{"formula": "non-crystalline InGaZnO4 formed by cooling at 270 kelvin per picosecond", "case": "In atom (bonded to 5 O at 2.07 to 2.20 Å), quenched, defect-free, sample ID 6", "xc": "r²SCAN with semicore states", "remark": "such values missed their lab check, which had only other elements; a learned potential made the glass", "C_Q (e²qQ/h) of ¹¹⁵In [MHz]": 385}
{"formula": "neutral O atom interacting with a neutral Cl atom in vacuum", "case": "lowest-energy state found, μ > 0 for Cl(δ+) polarity", "xc": "scalar-relativistic r²SCAN", "dipole moment μ at an interatomic distance of 0.8 Å [D]": -2.35, "dipole moment μ at an interatomic distance of 0.9 Å [D]": -1.68, "dipole moment μ at an interatomic distance of 1 Å [D]": -0.88, "dipole moment μ at an interatomic distance of 1.1 Å [D]": -0.12, "dipole moment μ at an interatomic distance of 1.2 Å [D]": 0.50, "dipole moment μ at an interatomic distance of 1.3 Å [D]": 0.93}
{"formula": "amorphous In-Ga-Zn oxide (In:Ga:Zn = 2:2:1)", "case": "Ga atom (bonded to 5 O at 1.85 to 2.07 Å), defect-free, quenched sample 3", "xc": "r²SCAN with semicore states", "remark": "such values missed their lab check; a learned potential made the glass", "⁷¹Ga QCC (C_Q) [MHz]": -16.2}
{"formula": "amorphous In-Ga-O with In:Ga = 3:1", "case": "O atom (bonded to 1 In and 2 Ga; 3.00 Å from the defect) at an O vacancy holding one H (charge -1; as H on metal; the missing O was bonded to 1 In and 2 Ga; nearest metals Ga at 1.7 Å, Ga at 1.9 Å, In at 2.0 Å, In at 3.2 Å and Ga at 3.2 Å)", "xc": "r²SCAN", "remark": "not checked against measurements; a learned potential made the glass; it may ionize in a larger cell; metals trap two of the electrons, and in HSE06 such forms are almost never as stable as charge +1; without the cell's charged background, about 0.2 eV higher per unit of positive charge; with the core hole its sign may differ", "initial-state O 1s core-level binding energy shift relative to the O average in the defect-free film [eV]": -0.23, "O 1s binding energy shift without final-state effects, relative to the same atom in the absence of the defect [eV]": -0.10}
{"formula": "h-BN", "sg": "#194", "case": "Ag interstitial, μ_i = μ_i(pure element) for every species", "xc": "rev-vdW-DF2 with HSE06 band edges", "remark": "a lower state may be missing; not checked against measurements", "formation energy (E_F = E_g/2) [eV]": 3.84, "equilibrium charge state for a mid-gap Fermi level [e]": 1}
{"formula": "decomposition step of surface-bound cyclic C(CH3)CH2CH2CH2CH2 to cyclic C(CH3)CH2CH2CH2CH plus adsorbed H on Pt(111)", "xc": "r²SCAN+rVV10//rev-vdW-DF2", "remark": "not checked against measurements", "reaction energy relative to isolated adsorbed species, without coadsorbate interactions [eV]": -0.58}
{"formula": "fragmentation of gaseous RuOCl2⁺ to RuCl2⁺ and a neutral O atom", "xc": "ωB97M-V//ωB97X-D3(BJ)", "remark": "not checked against measurements", "dissociation energy D_0 [eV]": 3.82}
{"formula": "wurtzite GaN co-doped with Sr (4.17% of cation sites) and Sn (4.17% of cation sites)", "case": "fully relaxed, single Ga44Sr2Sn2N48 SQS", "xc": "r²SCAN+rVV10", "mean Z*_⊥(N), perpendicular to c [e]": -2.66, "Z*_33(N), mean, with axis 3 along c [e]": -2.80}
{"formula": "polar orthorhombic (Pca21) HfO2 with Ba on 3.12% of the cation sites and compensating vacancies on 1.56% of the O sites", "case": "(111) film at 0% biaxial strain, one quasi-random Hf31BaO63 cell, uniform polarization reversal with oxygen crossing the cation planes, through Pbcm", "xc": "DFT-LDA", "remark": "not checked against measurements", "energy barrier for polarization reversal [meV per formula unit]": 155.0, "E_reversed − E_initial (dopants fixed in place) [meV per formula unit]": -0.2, "spontaneous polarisation along c, taken as half the switched charge [μC/cm²]": 64.5}
{"formula": "zinc-blende GeSi", "sg": "#216", "case": "substitutional Mn impurity at the Ge site, ordered model, charge state 0, 3 unpaired spins, defect density 1e20 cm^-3, relaxation time approximation at 300 K", "xc": "HSE06 (partly with r²SCAN force constants) + T-matrix and Boltzmann transport", "remark": "the same calculation in r2SCAN missed its lab check; leaves out scattering by the defect's spin or reorientation; rough, as its electronic state depends on the k-points; the real, disordered material conducts heat much less well", "50% accumulation frequency of the lattice thermal conductivity [THz]": 2.7, "Λ_ph at 50% cumulative κ_ph [nm]": 97}
{"formula": "amorphous In-Ga-O with In:Ga = 1:1", "case": "In atom (bonded to 5 O; to 6 O without the defect; 2.03 Å from the defect) at an O vacancy (charge 0; the missing O was bonded to 2 In and 1 Ga; nearest metals Ga at 1.7 Å, In at 1.9 Å, In at 2.0 Å, Ga at 3.7 Å and In at 3.7 Å)", "xc": "r²SCAN", "remark": "such values missed their lab check, which had only other elements; a learned potential made the glass; the structure isn't a minimum in HSE06", "C_Q (e²qQ/h) of ¹¹⁵In [MHz]": 64, "electric-field-gradient (EFG) asymmetry η": 0.19}
{"formula": "gas-phase reaction BMe2(NiPr2) → BMe2 + NiPr2", "xc": "ωB97M(2)//PBE0-D3(BJ)", "remark": "not checked against measurements", "bond dissociation enthalpy (BDE) at 298 K [kJ/mol]": 505.6}